Computed values

Q: What does PBEsol give for a film, in (100) orientation, of HfNbPd (about 8 Å thick (on the ordered crystal's own axes), with Pt for the outermost Pd)?
A: The average distance from each atom to its closest neighbor is 2.650 Å, the z_max − z_min of the atomic positions is 6.672 Å and the substituent–host NN distance in the slab is 2.660 Å.

Q: What does PBEsol give for a (110)-oriented surface of Sc₅CN₄ (space group I4/m) (10.1 Å film)?
A: The electronic DOS in a window of about ±0.2 eV centered on the Fermi energy is 0.304 states/eV per atom.